Calculated properties

According to PBEsol, Sb incorporated on the Ta sublattice (SbTa) in Ta₂HfK₃O₉ in P-3m1, No. 164 (site fraction 1/6) has a density of states within about 0.4 eV of the Fermi level of 0.403 states/eV per atom.
At the HSE06 level, S incorporated on the Se sublattice (SSe) in Pb₃Zr₅Se in P6₃/mcm, No. 193 (site fraction 1/4) shows a density of states within about 0.4 eV of the Fermi level of 0.370 states/eV per atom.
At the r²SCAN+rVV10 level, Cu incorporated on the Ni sublattice (CuNi) in NiPt₂Y₃ in P4/mmm, No. 123 (x_Cu = 11.1%) (remark: doubtful: the k-mesh, or the interpolation on it, may be too coarse) shows a density of states within about 0.4 eV of the Fermi level of 0.533 states/eV per atom.
At the HSE06 level, a neutral In-on-Cu antisite (site 1 of 2) in Cu6InGa in P-6m2 (24-atom cell) shows a density of states within about 0.4 eV of the Fermi level of 0.239 states/eV per atom.